DFT results

1. tetragonal Mn$_2$GeO$_6$ (P4$_2$/mnm, #136): r2SCAN+U formation energy -1.9 eV per atom
2. hexagonal VAlB$_4$ (P6/mmm, #191): r2SCAN largest site-resolved magnetic moment 0.66 μ_B, magnetization 0.00 T, abs(P(E$_F$)) 0.00 %, E(lowest non-FM order) − E(FM) -20 meV per magnetic atom